{"compound": "SnGeO4", "space_group": "Cmmm", "system": "(100) surface, ending in O over SnGeO2", "method": "r²SCAN", "outward relaxation of surface O atoms relative to the slab center [Å]": 0.06}
{"compound": "YAlGeO5", "space_group": "Pbam", "system": "(100) surface, ending in 2 O over Ge, 2 O, Y and Al2O2", "method": "r²SCAN", "outward relaxation of surface O atoms relative to the slab center [Å]": -0.16}
{"compound": "(0 0 1) tetragonal Rh2LaCaN2 surface", "space_group": "P-4m2", "system": "terminated by half a plane of Ca over RhN", "method": "r²SCAN", "outward relaxation of surface Ca atoms relative to the slab center [Å]": -0.29}
{"compound": "(1 0 1) triclinic C11H18CdO10 surface", "space_group": "P-1", "system": "terminated by H (out of H3O) over H2O (out of H3O) and O", "method": "r²SCAN+rVV10", "outward relaxation of surface H atoms relative to the slab center [Å]": -0.59}
{"compound": "(0 1 0) orthorhombic copper monosulfide surface", "space_group": "Cmcm", "system": "terminated by Cu over S, 2 Cu and 4 S", "method": "r²SCAN", "outward relaxation of surface Cu atoms relative to the slab center [Å]": -1.44}
{"compound": "(1 1 1) Cu3Au-type InNi3 surface", "system": "terminated by InNi3 over InNi3", "method": "r²SCAN", "outward relaxation of surface Ni atoms relative to the slab center [Å]": -0.14, "outward relaxation of surface In atoms relative to the slab center [Å]": 0.25}
{"compound": "(1 1 0) monoclinic FeAg2F6 surface", "space_group": "C2/m", "system": "terminated by Ag over 2 F", "method": "r²SCAN", "outward relaxation of surface Ag atoms relative to the slab center [Å]": -0.15}
{"compound": "(10-11) rhombohedral GaTi6N surface", "space_group": "R-3", "system": "terminated by half a plane of Ga over Ti", "method": "r²SCAN", "outward relaxation of surface Ga atoms relative to the slab center [Å]": -0.27}
{"compound": "C15 CaPt2", "space_group": "Fd-3m", "system": "(100) surface, ending in half a plane of Ca over 2 Pt", "method": "r²SCAN", "outward relaxation of surface Ca atoms relative to the slab center [Å]": -0.19}
{"compound": "(2 -2 1) triclinic MoNa4O2N2 surface", "space_group": "P-1", "system": "terminated by Na (out of Na4MoO2) over N, Na3MoO2 (out of Na4MoO2) and N", "method": "r²SCAN", "outward relaxation of surface Na atoms relative to the slab center [Å]": -0.29}
{"compound": "(0 0 1) monoclinic VZrO4 surface", "space_group": "C2/m", "system": "terminated by O over O and ZrV", "method": "r²SCAN+U", "outward relaxation of surface O atoms relative to the slab center [Å]": 0.05}
{"compound": "monoclinic LuPS4 (lutetium thiophosphate)", "space_group": "P21/c", "system": "(1 1 0) slab, terminated by S over 2 S", "method": "r²SCAN+rVV10", "outward relaxation of surface S atoms relative to the slab center [Å]": -0.39}